Simulation summary

[r2SCAN meta-GGA] PtHf2O6 (Pnnm, #58): ΔH_f = -2.58 eV atom⁻¹
[r2SCAN meta-GGA] PdB (P6_3/mmc, #194), (10-10) surface: work function Φ = 4.46 eV
[r2SCAN+U] Ni3MnO5 (C2/m, #12): volumetric mass density = 5.85 g/cc, energy relative to competing phases = 98 meV per atom
[r2SCAN+rVV10] zircon-type scandium orthovanadate (I4_1/amd, #141): net magnetization = 0.00 μB/atom
[r2SCAN+D4] BiSb3O4Br4 (Amm2, #38): average volume per atom = 20.5 A^3/atom
[rev-vdW-DF2] PdGa2I8 (C2/m, #12): net magnetization = 0.00 μB/atom
[DFT (PBE)] KCuMn3Se4 (Cmme): ΔH_f = -0.62 eV atom⁻¹
[HSE06 hybrid DFT] K3TiS4 (C2/m, #12): calculated band gap = 1.56 eV
[r2SCAN+rVV10 with independent particles and HSE06's gap] Li2MgSnSe4 (Pc, #7), gap: HSE06, wavelength: 589, thickness: 500: difference in optical absorption threshold between polarizations = 0.06 eV, α(589 nm) = 0.00 per μm, maximum theoretical power conversion efficiency (PCE) of a solar absorber layer 500 nm thick = 5.7 %, ε_∞ (IPA) = 5.03, ν_d = 9.9
[DFT (PBE)] K3Au3Bi2 (R-3m, #166): net magnetization = 0.00 μB/atom
[r2SCAN+U] V5F12 (P2, #3): average volume per atom = 12.2 A^3/atom
[HSEsol] BaY2Se4 (Cm, #8): calculated band gap = 2.16 eV